DFT results

CdZnS2 in Cm by HSE06@PBE => calculated band-gap energy 2.54 eV
LiAg2H6 in P321 by WC => calculated band-gap energy 0.00 eV
HfSeTe, 2D sheet by HSE => calculated band-gap energy 0.18 eV
Ni4GeSi3 in P21/m by TPSS => calculated band-gap energy 0.00 eV
tetragonal HfO₆Pb₂Ti in P4mm by GW (G0W0@PBEsol) => calculated band-gap energy 3.01 eV
hexagonal Ge₃N₈Si₃ in P-6, +1.5% biaxial strain in the (0001) plane, other dimensions held by HSE06@PBE => calculated band-gap energy 4.09 eV
PbZnSSe in P4/mmm by SCAN => calculated band-gap energy 0.00 eV
monoclinic SSe₂TeZn₄ in Pm, -0.75% biaxial strain in the (010) plane by GGA-PBEsol => calculated band-gap energy 0.82 eV
Ga2AlPAs2 in Imm2, +1% biaxial strain in the (001) plane, other dimensions held by GGA-PBE => calculated band-gap energy 0.94 eV
trigonal C₆Si₅Sn in P3m1, -1.2% biaxial strain in the (10-10) plane by HSE03 => calculated band-gap energy 1.19 eV
trigonal Hg₃Se₂Te₄Zn₃ in P3m1 by HSE => calculated band-gap energy 0.31 eV
Ge3SSe2 in P-3m1 by HSE06@PBE (remark: doubtful: the step to a band edge, which was taken from another method's bands, may not hold here) => calculated band-gap energy 0.00 eV
InGaAl2O6 in Cm by r²SCAN => calculated band-gap energy 3.58 eV
Bi4Te3Se3, sheet by GLLB-SC => calculated band-gap energy 1.70 eV
monoclinic AsGa₄P₂Sb in Cm, +2.4% biaxial strain in the (001) plane, other dimensions held by GGA-PBEsol => calculated band-gap energy 0.00 eV
cubic CoTi in Pm-3m, on the lattice of CoGa by GGA-PBEsol => calculated band-gap energy 0.00 eV [observed: unstrained CoTi (Pm-3m): band gap = 0 eV (a metal, no gap)]